compound; system; method; remark; result
a Si dangling bond (backed by three O) with P in place of the Si near the interface of SiO2 on Si(001); 3.1 Å into the amorphous SiO2 from interface 1; r²SCAN; "one site in one model; not checked against measurements"; passivation reaction energy (negative if exothermic) exchanging atoms with black P and Si (Fermi level at mid-gap of Si) 0.86 eV
a Si dangling bond (backed by three N) with P in place of the Si near the interface of Si3N4 on the polar faces of GaN; 1.0 Å into the amorphous Si3N4 from interface 2, the N face, (000-1), of GaN against Si3N4; r²SCAN; "one site in one model; not checked against measurements"; passivation reaction energy (negative if exothermic) exchanging atoms with black P and Si (Fermi level at mid-gap of GaN) 2.01 eV
Si dangling bond (backed by one Ge, one O and one Si) with P in place of the Si near the interface of HfO2/SiO2 on Si0.75Ge0.25(001) strained to Si; d = 0.6 Å into Si0.75Ge0.25, measured from interface 1 (SiO2 on the upper (001) face of Si0.75Ge0.25); r²SCAN; "one site in one model; not checked against measurements"; passivation reaction energy (negative if exothermic) exchanging atoms with black P and Si (Fermi level at mid-gap of Si0.75Ge0.25) -0.20 eV
Si dangling bond (backed by two Si and one O) with P in place of the Si near the interface of HfO2 on Si(001); in the silicon layer, 0.6 Å away from interface 2 with HfO2, bottom (001) face; HSE06; "one site in one model; not checked against measurements"; passivation reaction energy (negative if exothermic) exchanging atoms with black P and Si (Fermi level at mid-gap of Si) -0.47 eV
a Si dangling bond (backed by two Si and one O) with P in place of the Si near the interface of HfO2/SiO2 on Si(001); 0.6 Å into the Si from interface 1, the upper (001) face of Si against SiO2; HISS; "one site in one model; not checked against measurements"; passivation reaction energy (negative if exothermic) exchanging atoms with black P and Si (Fermi level at mid-gap of Si) -0.36 eV
Si dangling bond (backed by two Si and one O) with P in place of the Si near the interface of Al2O3 on Si(001); in the silicon layer, 0.6 Å away from interface 2 with Al2O3, bottom (001) face; r²SCAN; "one site in one model; not checked against measurements"; passivation reaction energy (negative if exothermic) exchanging atoms with black P and Si (Fermi level at mid-gap of Si) -0.86 eV
Si dangling bond (backed by two O and one Ge) with P in place of the Si near the interface of SiO2 on Ge(001); 1.1 Å from interface 2 on the amorphous SiO2 side; HISS; "one site in one model; not checked against measurements"; passivation reaction energy (negative if exothermic) exchanging atoms with black P and Si (Fermi level at mid-gap of Ge) 1.27 eV
Si dangling bond (backed by three C) with P in place of the Si near the interface of SiO2 on the polar faces of 4H-SiC (model 3); 4H-SiC(0001) Si-face/SiO2, interface no. 1, 0.7 Å on the semiconductor side; r²SCAN; "one site in one model; not checked against measurements"; passivation reaction energy (negative if exothermic) exchanging atoms with black P and Si (Fermi level at mid-gap of 4H-SiC) -0.21 eV